## FePt2Zn in No. 123
PET-OMat-S (machine-learned potential) results
shear modulus (Hill average): 75.23 GPa
Young's modulus (Hill average): 198.2 GPa
elastic constant C11: 296.0 GPa
elastic constant C12: 100.0 GPa
elastic constant C13: 145.7 GPa
elastic constant C33: 251.9 GPa

## Rb2I2BrCl in No. 8, 1 + 1 superlattice
N12 results
remark: doubtful: it includes the strain energy of another functional's geometry
energy of formation: -1.21 eV/atom

## Y2AsTe in No. 166
PET-MAD-S 1.6 (machine-learned potential) results
remark: without LO-TO splitting
top optical phonon: 209 cm-1

## CuTl2PSe2 in No. 119
optB86b-vdW results
density of states within about 0.2 eV of the Fermi level: 0.114 states/eV per atom

## PtTe5 in No. 65, at 4.5 GPa
rVV10 results
density of states within about 0.2 eV of the Fermi level: 0.383 states/eV per atom

## Fe2Al in No. 164
GAM results
net moment: 1.68 μB/atom

## Li2ZnSiTe4 in I-42m
r²SCAN results
lowest optical phonon at the zone centre (negative if imaginary): 54.75 cm⁻¹

## RhAsTe in No. 198
HSE06 results
computed smallest direct gap: 1.402 eV